According to DFT-PBEsol, fcc Cu Σ9 (221)[1-10] symmetrical tilt grain boundary with H impurity (0.77 nm² per solute atom) (remark: the same calculation in r2SCAN missed its lab check) has an impurity segregation energy at the preferred site with respect to an interstitial position in bulk Cu (negative = exothermic) of -0.18 eV.